[SevenNet-0+D3(BJ) (machine-learned potential)] Zr3S2Se4 [C2/m]: K0 = 30 GPa
[PBEsol] Be2HgZnSe4 [Cm]: K0 = 65 GPa
[PBEsol] Al2InB3P3Sb3 [P31m]: K0 = 86 GPa
[PET-OMAD-S (machine-learned potential)] Ta2Nb7 [C2/m]: K0 = 153 GPa
[r2SCAN] Li2PbMnCl6 [R-3]: K0 = 30 GPa
[Stillinger-Weber (force field)] CdZn2S2Te [P3m1]: K0 = 83 GPa
[PBEsol] Hf5ZrCo4 [P4/mmm]: K0 = 150 GPa
[r2SCAN] Mg2CdHgSeTe3 [Pm]: K0 = 41 GPa
[rVV10] WSnS4 [Cm]: K0 = 34 GPa
[vdW-DF2] CsRbMgI4 [I4mm]: K0 = 14 GPa
[MACE-MPA-0+D3(BJ) (machine-learned potential)] Ba2AuN [R-3m]: K0 = 41 GPa
[r2SCAN] HfZr5Si3 [Amm2]: K0 = 133 GPa
[PBEsol] Rb2LiHgF6 [Fm-3m]: K0 = 43 GPa
[PBEsol] AlIn2B3P3Sb3 [P31m]: K0 = 82 GPa
[PBEsol] In2Al5P3Sb4 [R3m]: K0 = 59 GPa
[PBEsol] SrAg2In5 [Immm]: K0 = 53 GPa
[r2SCAN] Zr3MoZn2 [Cmmm]: K0 = 121 GPa
[LDA] delta-YH2 [Fm-3m]: K0 = 92 GPa; vs measured: bulk modulus 86.4 GPa
[PET-OMAD-S (machine-learned potential)] Al2B2N3As [Cm] (remark: doubtful: the cell is unstable against strain in DFT): K0 = 113 GPa
[HISS] MnIn [P4/mmm] (remark: doubtful): K0 = 59 GPa
[PET-OMat-S (machine-learned potential)] Zr2Ti2VN5 [I4mm]: K0 = 245 GPa
[PBEsol] SnGe8C [Cm]: K0 = 73 GPa
[PET-OMAD-S (machine-learned potential)] Li4Si2SeS5 [Cm]: K0 = 36 GPa
[PET-OMat-S (machine-learned potential)] Zr2Ru3NiGe3 [Amm2]: K0 = 177 GPa